Calculated properties

r2SCAN meta-GGA predicts that an O atom (bonded to 1 In and 2 Zn; 3.97 Å from the defect) at interstitial H (charge -1; as a hydroxyl; nearest metals Zn at 2.6 Å, In at 2.8 Å, In at 2.8 Å, Zn at 2.9 Å and Zn at 3.1 Å) in amorphous InGaZnO4 of low density (4.75 g/cm³) (remark: not checked against measurements; a learned potential made the glass; it may ionize in a larger cell; metals trap two of the electrons, and in HSE06 such forms are almost never as stable as charge +1; without the cell's charged background, about 0.2 eV higher per unit of positive charge; with the core hole its sign may differ) has an initial-state O 1s binding energy relative to the average for oxygen in the defect-free film of -0.26 eV and an O 1s binding energy shift without final-state effects, relative to the same atom in the absence of the defect of -0.21 eV.